Calculated properties

When CsPb₂₆Se₂₆F (Fm3̄m) is calculated with DFT (r2SCAN), the shear modulus is 23 GPa and the Young's modulus is 59 GPa.
We ran DFT (r2SCAN) on AlZr2SiTe2 (P-4m2) and found that its shear modulus is 61 GPa and its Young's modulus is 149 GPa.
We ran DFT (r2SCAN) on Y3NbN4 (Cmmm) and found that its shear modulus is 147 GPa and its Young's modulus is 355 GPa.
We ran DFT (r2SCAN) on LaZrN₂ (R3̄m) and found that its shear modulus is 117 GPa and its Young's modulus is 292 GPa.
We ran DFT (r2SCAN) on Er₃Sb₅O₁₂ (I4̄3m) and found that its shear modulus is 49 GPa and its Young's modulus is 121 GPa.
We ran DFT (r2SCAN) on Ba₂Ru₃O₁₀ (C2/m) and found that its shear modulus is 54 GPa and its Young's modulus is 139 GPa.
When Al2VO4 (Imma) is calculated with r2SCAN+U, the shear modulus is 115 GPa and the Young's modulus is 292 GPa.
We ran DFT (r2SCAN) on Ta₄BC₃ (Pm3̄m) and found that its shear modulus is 228 GPa and its Young's modulus is 554 GPa.
We ran r2SCAN+U on Mg13Ni4VO18 (C2/m) and found that its shear modulus is 127 GPa and its Young's modulus is 308 GPa.
We ran DFT (r2SCAN) on zinc uranate (Imma) and found that its shear modulus is 52 GPa and its Young's modulus is 136 GPa.
We ran r2SCAN+rVV10 on CsK3Sn2Cl8 (P1) and found that its shear modulus is 7 GPa and its Young's modulus is 19 GPa.
We ran DFT (r2SCAN) on Ti2FeCo3 (R-3m) and found that its shear modulus is 72 GPa and its Young's modulus is 187 GPa.